an Al vacancy near the interface of Al2O3 on Al0.25Ga0.75N(0001) (0.8 Å into the Al0.25Ga0.75N from interface 1, the Ga face, (0001), of Al0.25Ga0.75N against Al2O3, at a site bonded to 3 N + 1 O) was studied in DFT-HSE06 (remark: one site in one model; the defect moves or rebonds away from this site; this method missed its lab check), where its Fermi contact coupling of 14N at the atom carrying the most spin, charge state +4 equals 28.3 MHz. Within DFT-HSE06, an Al vacancy near the interface of SiO2 on the polar faces of Al0.25Ga0.75N (1.4 Å into the Al0.25Ga0.75N from interface 2, the N face, (000-1), of Al0.25Ga0.75N against SiO2, at a site bonded to 4 N) (remark: one site in one model; the defect moves or rebonds away from this site; this method missed its lab check) is found to have a Fermi contact coupling of 14N at the atom carrying the most spin, charge state 0 of 27.6 MHz.